First-principles data

Q: What does DFT-PBEsol give for a neutral vacant In site in In1 Ir2 Mg1 (P4/mmm) (32-atom cell, chemical potentials of the pure elements)?
A: The defect formation energy is 4.1 eV.

Task: estimate the hybrid DFT (HSE06) result for a neutral vacant Si site (site 4 of 6) in C7 Ge1 Si8 (Pmm2) (32-atom cell, chemical potentials of the pure elements) (remark: doubtful: it includes the strain energy of another functional's geometry).
Answer: defect formation energy 6.6 eV

Task: estimate the DFT (r2SCAN) result for a neutral vacant Se site in K1 Sc1 Se1 Te1 (R3m) (28-atom cell, chemical potentials of the pure elements).
Answer: defect formation energy 4.7 eV

Q: What does r2SCAN+D3(BJ)-ATM give for a neutral vacant Rh site in Mg1 Rh4 Sr1 (F-43m) (24-atom cell, chemical potentials of the pure elements)?
A: The defect formation energy is 1.1 eV.